Calculated properties

r²SCAN+U gives YbFeTeO₆ (P-31c) an electrons per atom (filled shells, Te 5s) of 0.7, a band centre from the valence band top (filled shells, Te 5s) of -9.60 eV, an electrons per atom (filled shells, Te 5p) of 1.2, a band centre from the valence band top (filled shells, Te 5p) of -5.63 eV, an electrons per atom (filled shells, O 2p) of 5.0 and a band centre from the valence band top (filled shells, O 2p) of -2.80 eV.
DFT (r2SCAN) predicts that Nb₂Ge (I4/mmm) has a unscreened plasma energy of free electrons of 4.34 eV, a least unscreened plasma energy over polarisations of 3.53 eV, a lowest plasmon of 19.52 eV, a plasmonic quality −ε1/ε2 at 633 nm of 0.10, a sunlight absorbed by an opaque piece of 40 % and a daylight through a 10 nm film of 22 %.
DFT (r2SCAN) gives ScFeRhSi₂ (I-4m2) an electrons per atom (filled shells, Si 3p) of 3.0 and a band centre from the Fermi level (filled shells, Si 3p) of -3.88 eV.
DFT (r2SCAN) predicts that Cu3Au-type Mg₃In has an electrons per atom (filled shells, In 5s) of 1.7, a band centre from the Fermi level (filled shells, In 5s) of -5.62 eV, an electrons per atom (filled shells, In 5p) of 3.6 and a band centre from the Fermi level (filled shells, In 5p) of -2.48 eV.
r²SCAN+rVV10 shifted to the HSE06 gap gives K2SiSeS2 (C2/m) a refractive index at 589 nm (along b) of 1.93, a refractive index at 589 nm (nearly perpendicular to the bc plane) of 2.03 and a refractive index at 589 nm (at 3° from c) of 2.09.
DFT (r2SCAN) predicts that Fe₈Al₄C (Pmm2) has a mean Bader basin volume (Fe) of 13.8 Å³, a mean Bader basin volume (Al) of 8.8 Å³ and a mean Bader basin volume (C) of 10.4 Å³.
DFT (r2SCAN) predicts that Sc₇Cu₂Se₂ (Imm2) has a resistivity times mean free path along worst axis of 90.5 ×10⁻¹⁶ Ω m² and a spin polarisation of current of 18 %.
DFT (r2SCAN) gives Sc2Hf2Zr5 (C2/m) an interband ε2 (3 eV) of 14 and an interband ε2 (5 eV) of 6.7.